Calculated properties

amorphous InGaZnO4 with a low mass density of 4.75 g cm⁻³, H atom (neighbours Ga at 1.56 Å (which has 3 O), Ga at 2.00 Å (4 O); nearest O at 2.25 and 2.50 Å) at interstitial H (charge -1; as H on metal; nearest metals Ga at 1.6 Å, Ga at 2.0 Å, Ga at 2.8 Å, Zn at 3.3 Å and In at 3.4 Å) by HSE06 on r2SCAN geometries (remark: such values missed their lab check, which had only other elements; a learned potential made the glass; usually not the lowest form at this charge) → ²H quadrupolar coupling constant (C_Q) 0.093 MHz, electric field gradient asymmetry parameter 0.03
amorphous gallium zinc oxide with an atomic Ga:Zn ratio of 2:1, H atom (neighbours Ga at 1.64 Å (which has 3 O), Ga at 1.87 Å (4 O); nearest O at 2.50 and 2.59 Å) at an O vacancy holding one H (charge +1; as H on metal; the missing O was bonded to 3 Ga; nearest metals Ga at 1.8 Å, Ga at 2.0 Å, Ga at 2.3 Å, Ga at 3.3 Å and Zn at 3.4 Å) by HSE06 on r2SCAN geometries (remark: such values missed their lab check, which had only other elements; a learned potential made the glass) → ²H quadrupolar coupling constant (C_Q) 0.082 MHz, electric field gradient asymmetry parameter 0.23